fluorinated m-ZrO₂(1̄11) with 18.0 F/nm², reaction Zr(acac)4* → Zr vacancy + Zr(acac)4(g) at a top Zr atom (originally bonded to 6 F; already out on the surface, 6.4 Å from its lattice site), in a rebuilt form of the surface, 1.33 nm² cell by r2SCAN+rVV10 (remark: not checked against measurements; a state may be metastable; crowded by its periodic images; the surface has many rebuilt forms, and lower ones may exist; the surface is metastable, as it has a lower form) → desorption energy of the etch product 3.61 eV
(101̄0) LaCl₃, reaction La(THF)2* + 3 Cl* → La vacancy + LaCl3(THF)2(g) at a top La atom (originally bonded to 8 Cl), 1.96 nm² cell by HSE06-D3(BJ)//r2SCAN+rVV10 (remark: not checked against measurements; a state may be metastable) → desorption energy of the etch product 4.47 eV